Calculated properties

Within r2SCAN+U, tetragonal Co2SrBaO4 (I-4) is found to have a formation energy of -2.0 eV/atom. monoclinic Sn4Rh (C2/m) was studied in DFT (r2SCAN), where its volume equals 24 Å³/atom.